Simulation summary

When a Ge dangling bond (backed by two Ge and one O) near the interface of SiO2 on Ge(001) (0.6 Å into the Ge from interface 1, total charge 0, reaction: Ge• + NH3 → Ge-NH2 + H) is calculated with r2SCAN+rVV10 (remark: one path at one site in one model; the bonds that change differ from those named; the released atom ends up bonded, not free; not checked against measurements), the energy of the transition state relative to the neutral dangling bond alone and NH3 in the gas is 1.27 eV and the energy of the final state relative to the neutral dangling bond alone and NH3 in the gas is 0.92 eV. When a Ga dangling bond with two As and one O back-bond near the Al2O3/cation-terminated In0.5Ga0.5As(001) interface (0.5 Å into the In0.5Ga0.5As from interface 1, the upper cation-terminated (001) face of In0.5Ga0.5As against Al2O3, total charge 0, reaction: among the atoms of Ga• + NH3, a step that breaks N-H and forms Ga-H and Al-O) is calculated with r2SCAN+rVV10 (remark: one path at one site in one model; a more direct path may be much lower; not checked against measurements), the energy of the transition state relative to the neutral dangling bond alone and NH3 in the gas is 0.79 eV.